Computed values

compound, system, theory, new P-Si bond length in the product [Å], Si-Si bond length of the newly formed bond in the product [Å]
otherwise H-covered Si(001)-2×1 with rebonded SB steps, "reaction P(SiH3)3(g) → P(SiH3)2* + SiH3* (dissociative adsorption) at two neighbouring rebonded atoms at a step's foot (bare Si and bare Si), 4.73 nm² cell", r2SCAN+rVV10, 2.27, 2.35